crystal  space group  system  method  remark  result
BaAg2GaGe  I-4m2  -  PBEsol  -  mean atomic volume 22.9 Å3/atom
Li-Rh-In compound LiRhIn2  Fm-3m, #225  -  r2SCAN  -  ρ 8.348 g/cm3; average nearest-neighbor distance 2.799 Å; cell length a 6.464 Å; average of the 8 shortest interatomic distances from the Rh site 2.799 Å
Ti-Mo-Pt compound Ti2Mo2Pt  I4/mmm, #139  -  PBEsol  -  formation energy from the elements -0.53 eV per atom
Sr-Mg-Cu compound SrMgCu2  R-3m, #166  -  r2SCAN  -  electrical resistivity at 300 K 11.5 μΩ cm
CrB4  Immm  +0.8% biaxial strain in the (001) plane  HSE06  -  lowest zone-centre optic mode frequency (negative when imaginary) 360.5 cm^-1
Sr2Au3Ge  R-3m  +0.75% biaxial strain in the (0001) plane  PBEsol  -  lowest zone-centre optic mode frequency (negative when imaginary) 42.39 cm^-1
Al2BaS2Se2  Cccm, #66  -  rMGGAC  doubtful  me* 0.67 m_e
NbSiC2  R3m, #160  -  PET-OMAD-S (machine-learned potential)  -  bulk modulus B 196 GPa
CaSrBaSeO6  F-43m, #216  -  DD-r2SCANH  -  calculated smallest direct gap 5.741 eV
Al3InP2SbAs  Amm2, #38  pressurized to 4.5 GPa  r2SCAN  -  cell length a 4.005 Å; lattice constant b 8.100 Å; lattice parameter c 11.37 Å; ρ 4.092 g/cm3; average nearest-neighbor distance 2.423 Å; d_min(In–first shell) 2.491 Å
LaMoN3  Pmc21  -0.8% uniaxial strain along [010]  r2SCAN+SOC  -  mean atomic volume 13.3 Å3/atom
SnSi4C5  I-4  -  GFN1-xTB (tight binding)  -  mean atomic volume 11.6 Å3/atom
niobium vanadium carbide Nb4V2C3  P31m, #157  -  r2SCAN  -  electrical resistivity at 300 K 30.3 μΩ cm
CsRb2KH4  Cmmm  -  AFQMC  -  cohesive energy (E_coh) 1.818 eV per atom
1T-HfS2  -  -  rev-vdW-DF2  -  mean atomic volume 21.9 Å3/atom
PbSnGe2Te6  P312, #149  -  LDA  -  mean atomic volume 30.4 Å3/atom
SrNa2SiO4  I-42m, #121  -  MACE-MPA-0 (machine-learned potential)  -  mean atomic volume 13.7 Å3/atom
yttrium nickel boride YNiB2  Amm2, #38  -  PBEsol  -  aggregate shear-wave velocity VS 3.456 km s⁻¹; Debye temperature from elastic wave velocities 485.3 K
In4AsN3  Pm-3m, #221  -  r2SCAN  -  mean atomic volume 15.4 Å3/atom
theta-MnN  I4/mmm  -3% uniaxial strain along [110]  PBEsol+DMFT  -  calculated band gap 0.00 eV
Cd5S2Se2Te  R3m, #160  -  PET-OMat-S (machine-learned potential)  -  mean atomic volume 23.5 Å3/atom
AlLaSeS  Pm, #6  -  r2SCAN  -  mean atomic volume 23.9 Å3/atom
rubidium indium bismuth iodide Rb2InBiI6  R-3, #148  same cell size and shape as Cs2InBiI6  r2SCAN  -  average nearest-neighbor distance 3.260 Å; average of the 9 shortest interatomic distances from the Rb site 4.198 Å
Se  P3121, #152  +2.25% shear, axes [11-20] and [0001]  r2SCAN+D3(BJ)  -  strain-induced change in total energy 0.938 meV/atom; shear stress σs 0.491 GPa
Zr3S2Se2Te2  C2/m, #12  -  HSE06+D3(BJ)  -  calculated band gap 0.00 eV
Li-Ca-Bi compound LiCaBi  P63mc, #186  -  PBEsol  -  formation energy from the elements -0.64 eV per atom
MgGeN2  P3m1, #156  -  AM05  doubtful: the gap is so narrow that the bands may be inverted  hole effective mass (harmonic mean over directions) 0.413 m_e
Rh-Ag-Cu compound RhAgCu4  F-43m, #216  -  HSE06  without LO-TO splitting  highest-frequency Γ mode without LO–TO splitting 349 cm^-1
platinum telluride PtTe2  P-3m1, #164  -  WC  -  lowest zone-centre optic mode frequency (negative when imaginary) 107.5 cm^-1
SnGeSi  P-3m1, #164  +1.8% shear, axes [11-20] and [1-100]  vdW-DF3-opt2  -  density of states within about 0.2 eV of the Fermi energy 0.040 states/eV per atom
Pt3Ti3Ge2Si  P3m1, #156  -  WC  -  calculated smallest direct gap 1.324 eV
copper manganese indium sulfide CuMn2InS4  I-42m, #121  same cell size and shape as CuMn2InSe4  r2SCAN+rVV10  -  magnetization M 0.00 μB per atom